Simulation summary

| crystal | space group | system | method | remark | result |
|---|---|---|---|---|---|
| wurtz-stannite Ag2CdSiS4 | - | Pb incorporated on the Ag sublattice, 1 out of 8 | rev-vdW-DF2 | doubtful: it includes the strain energy of another functional's geometry | substitution energy E_sub 0.99 eV |
| Hf2PtGe2 | C2/m, #12 | - | MS-PBEl | - | DOS within ~0.4 eV of EF 0.415 states/eV per atom |
| CsCuC2 | P4_2/mmc, #131 | - | DD-RSH-CAM | - | computed largest Eg near the Fermi energy 4.331 eV; computed occupied-unoccupied gap 4.331 eV |
| Pt8Pd | - | thin film exposing the (110) face, ≈12-Å-thick layer, film plane {100} in the underlying cubic frame, outermost Pt exchanged for Ir | PBEsol | - | work function 5.82 eV |
| (001) Rb2CuCl2Br2 surface | Cmce, #64 | slab thickness = 7.1 Å | LDA | - | total magnetic moment per atom 0.14 μ_B/atom |
| HfGeO4 | P4/nbm | - | LAK | doubtful | hole effective mass (harmonic mean over directions) 2.095 m₀ |
| (101) BaYCo4P4 surface | P4/mmm, #123 | slab thickness = 3.5 Å | PBEsol+SOC | - | work function 4.47 eV |
| Pt4SSe7 | P3m1, #156 | Sb incorporated on the Pt sublattice (site 4 of 4), 1 out of 12 | rVV10 | - | DOS within ~0.4 eV of EF 0.267 states/eV per atom |
| A15 triniobium tin | Pm-3n, #223 | Ga incorporated on the Sn sublattice, 1 out of 8 | r²SCAN+rVV10+SOC | - | substitution energy E_sub 0.16 eV |
| PdNi2S4 | I4_1/amd, #141 | neutral Ni antisite on the Pd site, simulation box of 28 atoms | PBEsol+DMFT | - | largest lasting magnetic moment of any d shell in the paramagnetic regime 0.132 μ_B; instantaneous d-shell moment (maximum over sites) 1.124 μ_B |
| alpha-titanium(III) chloride | - | two-dimensional structure, 2 ML | LDA | - | DOS within ~0.2 eV of EF 0.801 states/eV per atom; spin polarization around the Fermi energy 98.96 %; largest local magnetic moment (spin contribution) 0.738 μ_B |
| (110) LaUAs2 surface | P4/mmm, #123 | slab thickness = 8.8 Å | PBEsol+D3(BJ) | - | total magnetic moment per atom 0.64 μ_B/atom |
| (100) Rh5Ge2Si surface | Pbam, #55 | slab thickness = 8.1 Å | rev-vdW-DF2 | - | work function 4.74 eV |
| Rb2HOCl | P2_1/m, #11 | - | HSE12s | - | computed band gap 5.36 eV |
| L10 NiFe | P4/mmm, #123 | Pb incorporated on the Fe sublattice, 1 out of 16 | r²SCAN | - | lattice parameter a 2.543 Å; cell parameter along the c axis 3.562 Å; average of the 12 shortest interatomic distances from the doping site 2.634 Å; volume change per atom 3.130 % |
| La2Pt3PdSn2 | P3m1 | neutral Pd vacancy, 32-atom cell, from the pure elements | rev-vdW-DF2 | doubtful: it includes the strain energy of another functional's geometry | defect formation energy 1.01 eV |